Compound; Space group; Method; HSE06 BTE mean free path Λ50 at 50% thermal conductivity accumulation at 300 K [nm]; Fractional four-phonon scattering rate Γ4/Γ_tot of heat-carrying phonons at 300 K from the HSE06 Boltzmann transport equation (BTE) [%]
LiNi2O4; Imma; hybrid DFT (HSE06); 94.3; 1.9
Fe2AlO2(BO3); Pbam, #55; hybrid DFT (HSE06); 16.2; 5.3